Zr2PtNi (#123)
functional: revPBE
density of states N(E) averaged over approximately EF ± 0.2 eV: 1.111 states/eV per atom
⟨vF⟩: 3.989 10⁵ m/s

NiCuAl4 (#123), on the lattice of AgCuAl4
functional: PBE
density of states N(E) averaged over approximately EF ± 0.2 eV: 0.386 states/eV per atom

rocksalt tantalum carbide (#225), -2.4% biaxial strain in the (001) plane, other dimensions held
functional: WC
density of states N(E) averaged over approximately EF ± 0.2 eV: 0.308 states/eV per atom
⟨vF⟩: 9.708 10⁵ m/s

In6GeS (#187)
functional: PBEsol
density of states N(E) averaged over approximately EF ± 0.2 eV: 0.403 states/eV per atom

Ga3AlN2Sb2 (#35)
functional: PBE
density of states N(E) averaged over approximately EF ± 0.2 eV: 0.272 states/eV per atom

ThSbTe (#129), +1% biaxial strain in the (001) plane
functional: r2SCAN+rVV10
density of states N(E) averaged over approximately EF ± 0.2 eV: 0.388 states/eV per atom

TiVGe2 (#47), at 3 GPa
functional: PBEsol
density of states N(E) averaged over approximately EF ± 0.2 eV: 0.704 states/eV per atom

Ta2NbN3 (P-6)
functional: PBEsol
remark: doubtful
density of states N(E) averaged over approximately EF ± 0.2 eV: 0.111 states/eV per atom

TaHf5 (#189)
functional: LDA (VWN)
density of states N(E) averaged over approximately EF ± 0.2 eV: 1.223 states/eV per atom

bcc tantalum
functional: PBE
density of states N(E) averaged over approximately EF ± 0.2 eV: 1.352 states/eV per atom
⟨vF⟩: 5.867 10⁵ m/s
free-carrier plasma energy averaged over all directions: 8.725 eV
mean ρ0 × λ over crystal directions: 4.285 10⁻¹⁶ Ω m²
observed: plasma energy = 6.2 eV

HfZrNbN3 (I4mm), +1.6% biaxial strain in the (001) plane
functional: r2SCAN
density of states N(E) averaged over approximately EF ± 0.2 eV: 0.339 states/eV per atom
strain-induced change in total energy: 12.03 meV atom⁻¹
average in-plane stress (σxx + σyy)/2 (tensile > 0): 10.03 GPa

ordered Hf0.8Zr0.2N (#166)
functional: PBE
density of states N(E) averaged over approximately EF ± 0.2 eV: 0.316 states/eV per atom

InAgO (#67)
functional: PBE
remark: doubtful: it relaxed to a cell whose proportions differ from the given one's by over 8%
density of states N(E) averaged over approximately EF ± 0.2 eV: 0.106 states/eV per atom

BaNiSTe (#25), at 2 GPa
functional: PBE
remark: doubtful: the average over energy may be far from the value at the Fermi level itself, and can even change the other way
density of states N(E) averaged over approximately EF ± 0.2 eV: 0.579 states/eV per atom

SnSiGe2 (R3m)
functional: rSCAN
remark: doubtful
density of states N(E) averaged over approximately EF ± 0.2 eV: 0.024 states/eV per atom

bcc titanium
functional: r2SCAN
density of states N(E) averaged over approximately EF ± 0.2 eV: 2.228 states/eV per atom
⟨vF⟩: 2.990 10⁵ m/s